Simulation summary

DFT (PBEsol) predicts that T′-Nd2CuO4 (space group I4/mmm) (remark: 4f moments left out) has a magnetic moment per atom of 0.00 μ_B/atom.